Simulation summary

With PBEsol, we obtain for Si randomly substituted for Mo in cubic Mo₃Si (trimolybdenum silicide) in Pm3̄n (c = 12.0/100 per lattice site, or 16% relative to Mo sites only) a D_calc of 8.29 g/cm3 and a volumetric strain with respect to the ideal crystal with an equal number of sites (error bar of at least 0.5 percentage points) of -0.4 %.

With r2SCAN, we obtain for the nitrogen-on-oxygen substitutional defect in amorphous indium-gallium-zinc oxide (In:Ga:Zn molar ratio of 2:1:1) (remark: a learned potential made the glass; not checked against measurements, and a related check on crystals missed; a single hole may be bound too weakly) a SD of the (+1/0) CTL over sites of 0.38 eV, a SD of the (0/-1) CTL over sites of 0.29 eV, a standard deviation of ε(+1/0) − E_VBM across sites of 0.37 eV and a standard deviation of ε(0/-1) − E_VBM across sites of 0.30 eV.